First-principles data

monoclinic NbOIBr (space group C2, #5) by r2SCAN+rVV10 -> hole DOS mass m$_{dh}$ 7.1 m₀, effective DOS N$_{v}$ (T = 300 K) 4.7e+20 cm⁻³, energy separation between the two highest valence bands 0.16 eV